## bare Ru(0001), C atom (in C14H16Ru; bonded to H, 2 C and Ru, and to Ru of the surface) of reacted Ru(EtCp)2 (split into C14H16Ru (on Ru) and 2 × H (on Ru)), coverage 0.99 per nm²
r2SCAN+rVV10 results
remark: other products may be lower
bonded C–H distance: 1.12 Å
lower end of the C–C bond-length range: 1.43 Å
largest bonded C–C distance: 1.45 Å
bonded C–Ru distance: 2.20 Å
carbon–ruthenium bond distance to the surface: 2.46 Å
height above the topmost non-hydrogen atom of the adsorbate-free surface: 2.4 Å

## indium gallium zinc oxide (InGaZnO4) (space group No. 10), silver atom occupying a gallium lattice site (Ag_Ga), cations ordered, energetically most favourable configuration at each charge
DD-r2SCAN results
remark: not checked against measurements
Ω_rel for q = -1 with E_F at the valence-band maximum: 8.5 Å^3
charge-state -1 relaxation volume, Fermi level pinned to the conduction band edge: 4.8 Å^3

## sphalerite-structure GaN:(Ca,Hf) with 8.33 at.% Ca and 8.33 at.% Hf relative to all cations, zero stress, one Ga40Ca4Hf4N48 special quasirandom structure (SQS)
HSE06 on r2SCAN+rVV10 geometries results
remark: not checked against measurements
relative energy with respect to the wurtzite phase: 35.4 meV per formula unit

## gaseous RuH(PF3)⁻, triplet, anion of: hydrido(trifluorophosphine)ruthenium
ωB97X-D3(BJ) results
Hirshfeld charge on Ru: -0.23 e
Hirshfeld charge on H: -0.30 e
Hirshfeld charge on the PF3 ligand: -0.47 e
Hirshfeld N_α − N_β for the Ru atom: 2.09
Hirshfeld N_α − N_β for the H atom: 0.00
Hirshfeld spin population on the trifluorophosphine ligand: -0.10

## the gas-phase addition RuOF4 + H2O → Ru(OH)2F4
ωB97X-D3(BJ) results
remark: spin-contaminated
r(H···O) in the product (cleaved bond): 4.32 Å
H-O Mayer BO (cleaved bond, product): 0.00
interatomic distance R(Ru-O) of the newly created bond in the product: 2.07 Å
Mayer bond order of the new Ru-O bond in the product: 0.59
interatomic distance R(H-O) of the newly created bond in the product: 0.97 Å
Mayer bond order of the new H-O bond in the product: 0.92

## elementary step HCOOH* + Cl* → HCOO* + HCl* on Rh(211)
rev-vdW-DF2 results
remark: freeing the products takes more than this barrier; a reactant or product has no intact minimum
d_TS(O-H), breaking bond: 2.29 Å
H···Cl distance in the TS geometry (bond making): 1.32 Å
magnitude of the TS imaginary frequency with the slab atoms held fixed: 73 cm^-1
net charge on the adsorbate at the saddle point (Bader partitioning): -0.51 e
zero-point energy correction to the forward activation energy: -0.11 eV

## amorphous Ta2O5 with 4.7 OH/nm², reaction [C4H9S]* + Ru(EtCp)2 → EtCp* + [C4H9S]Ru(EtCp) (Ru(EtCp)2 = bis(ethylcyclopentadienyl)ruthenium) at a full inhibitor layer of butanethiol (bound by BuSH + OH* → C4H9S* + H2O; 3.1 per nm²), less one molecule per cell,, 1.27 nm² of surface per supercell
ωB97M-V//r2SCAN+rVV10 results
remark: not checked against measurements; from a constrained structure, not a true saddle; one patch of a glass that a learned potential made; the products lie above the transition state; the slab has a lower form
apparent activation energy relative to the separated reactants: 0.95 eV

## CH2C(CH2)NH(ads) → CH2C(CH2)N(ads) + H(ads) on Si-terminated CoSi2(111)
r2SCAN+rVV10//rev-vdW-DF2 results
remark: the same calculation in rev-vdW-DF2 missed its lab check
intrinsic activation energy of the surface step, from the adsorbed reactant: 0.99 eV

## a-In–Ga–Zn–O with cation ratio In:Ga:Zn = 2:1:1, O atom (bonded to 2 In and 1 Ga; 2.94 Å from the defect) at an O vacancy holding one H (charge +1; as H on metal; the missing O was bonded to 3 In and 1 Zn; nearest metals Zn at 1.9 Å, In at 2.1 Å, In at 2.5 Å, In at 2.6 Å and Zn at 3.5 Å)
LAK on r2SCAN geometries results
remark: such values missed their lab check; a learned potential made the glass
¹⁷O quadrupole coupling constant (C_Q): 4.32 MHz

## aqueous cleavage of the B-O bond of [B(OH)2F-OSiH3]⁻ (a cluster model of borosilicate glass) by H3PO4, 1 M etchant, +3 explicit H2O, dissociative route
LC-ωPBE-D3(BJ)/SMD//B3LYP-D4 results
remark: this method missed its lab check
ΔG of the reactant complex vs. separated reactants (25 °C): -1.1 kJ mol⁻¹
Gibbs energy of the first transition state relative to the separated reactants (B-O breaks and H transfer, 25 °C): 38.3 kJ/mol
G_rel of the intermediate (bond cleaved without replacement, T = 25 °C, isolated reactants as zero): 7.9 kJ mol⁻¹
Gibbs energy at 25 °C of the second transition state, where the boron–oxygen bond forms, referenced to infinitely separated reactants: 33.1 kJ mol⁻¹
Gibbs free energy of the product complex relative to the separated reactants at 25 °C: 0.4 kJ mol⁻¹

## alpha-quartz SiO2 (space group No. 154), mercury atom occupying a silicon lattice site (Hg_Si), spin magnetic moments of 1 and 0 μB in charge states -1 and -2, respectively, metastable in charge state -2
HISS results
remark: such values missed their lab check
E_rel (q = -1, from the q = -2 geometry): 0.96 eV
mean number of phonons emitted (Huang–Rhys factor) on relaxing in charge state -1 from the charge -2 geometry: 28
ħω_eff, charge state q = -1, along the -1/-2 configuration coordinate: 24 meV
E_rel (q = -2, from the q = -1 geometry): 1.01 eV
mean number of phonons emitted (Huang–Rhys factor) on relaxing in charge state -2 from the charge -1 geometry: 30
ħω_eff, charge state q = -2, along the -1/-2 configuration coordinate: 25 meV

## zinc blende InP (space group No. 216), phosphorus-silicon pair (P_In–Si_In), charge +1, Cs symmetry, local vibrational mode: the 9th highest of 10 found about its light atoms, in a phonon gap
r²SCAN results
remark: the defect has a further local mode, which wasn't calculated; further local modes may be missing
fraction of the mode's kinetic energy localized on the defect's Si atom: 0.21
kinetic energy fraction of the mode localized on a P neighbor at 2.33 Å from the defect Si: 0.16
kinetic energy fraction of the mode localized on a P neighbor at 2.29 Å from the defect Si: 0.10
fraction of the mode's kinetic energy localized on the defect's P atom: 0.07
fraction of the mode's kinetic energy on a nearby In atom (larger contribution of 2 such atoms): 0.06
kinetic energy fraction of the mode localized on a P neighbor at 2.21 Å from the defect Si: 0.05